First-principles data

formula & system & method & remark & result \\
\hline
clean Cu(100) & surface Cu atom (bonded to 8 Cu, and to C of the adsorbate; 0.1 Å above the adsorbate-free surface's top heavy atom; one of 4 alike) beside intact adsorbed Mo(CO)6, θ = 0.99 nm⁻² & RPBE ΔSCF on r2SCAN+rVV10 geometries & its lab check passed, but had no case like this; at best metastable, as a reacted form is lower & Cu 2p3/2 core-level binding energy relative to E$_F$ (calibrated against one experimental peak) 933.09 eV; E$_B$(Cu 2p3/2) − E$_B$(substrate Cu 2p3/2) 0.28 eV \\
bare Cu2O(111) & surface Cu atom (bonded to O; 2.8 Å below the adsorbate-free surface's top heavy atom) beside reacted Si2Cl6 (split into Cl4Si2 (on Cu and O) and 2 × Cl (on Cu)), coverage 0.81 per nm² & r2SCAN ΔSCF on r2SCAN+rVV10 geometries & its lab check passed, but had no case like this; another termination may be more stable; the surface is metastable, as it has a lower form; its calibration, in a metal, may not carry over; other products may be lower; less sure, as electrons probably drifted into a level that the hole pulls down; less sure for a transition metal in a compound & Cu 2p3/2 binding energy (referenced to the vacuum level of the adsorbate-free surface, calibrated to one measured line) 937.30 eV \\